Simulation summary

crystal; space group; system; expt.; theory; remark; result
W2MoReSe8; P3m1; -; -; PBE+D3(BJ); -; "cell length a 3.270 Å; lattice constant c 25.39 Å; ρ_calc 9.051 g/cm^3; ⟨dNN⟩ 2.529 Å; min. Re–1NN distance 2.521 Å; maximum first-shell Re–neighbour separation r_max 2.526 Å"
HfSiO4; F-43m; -; HfSiO4 (hafnon, zircon type, I41/amd): density = 7 g/cm³; DFT-PBE; -; "cell length a 8.263 Å; ρ_calc 3.185 g/cm^3; ⟨dNN⟩ 1.685 Å"
Ga6PAs5; Cm; ε_biax = -2.25% in the (001) plane; -; DFT-PBE; -; "cell length a 6.830 Å; lattice constant b 11.83 Å; lattice constant c 7.030 Å; ρ_calc 5.091 g/cm^3; ⟨dNN⟩ 2.414 Å; min. Ga–1NN distance 2.368 Å"
Ni3AuCu2Sn2; Pm; ε_biax = +2.4% in the (001) plane; -; DFT-PBEsol; -; "cell length a 5.483 Å; lattice constant b 4.418 Å; lattice constant c 5.327 Å; ρ_calc 10.82 g/cm^3; ⟨dNN⟩ 2.587 Å; min. Cu–1NN distance 2.522 Å"
LaBiScAlO6; I-4; -; -; DFT-PBEsol; -; "cell length a 5.481 Å; lattice constant c 7.849 Å; ρ_calc 7.266 g/cm^3; ⟨dNN⟩ 2.025 Å"
KFeZr2O6; Amm2; -; -; DFT-PBEsol; not the ground state; "cell length a 8.151 Å; lattice constant b 5.674 Å; lattice constant c 6.035 Å; ρ_calc 4.442 g/cm^3; ⟨dNN⟩ 2.066 Å"
Ga2TeSe; P63mc; -; -; PBE+D3(BJ); -; "cell length a 3.934 Å; lattice constant c 16.27 Å; ρ_calc 5.271 g/cm^3; ⟨dNN⟩ 2.512 Å; min. Se–1NN distance 2.529 Å; maximum first-shell Se–neighbour separation r_max 2.529 Å"
Rb2CrMnF10; Pmc21; -; -; PBE+U; -; "cell length a 5.528 Å; lattice constant b 7.848 Å; lattice constant c 10.85 Å"